Computed values

compound & space group & method & shear modulus μ [GPa] & Young's modulus (Y) [GPa] & ν & calculated density [g/cc] & bulk modulus of elasticity [GPa] & universal elastic anisotropy (A_U) \\
\hline
L12 TmIn₃ & - & r2SCAN meta-GGA & 25.7 & 67.7 & 0.32 & 8.91 & 62.7 & 0.03 \\
CrWO4 & Cmmm & r2SCAN+U & 124 & 318 & 0.28 & 7.77 & 242 & 1.4 \\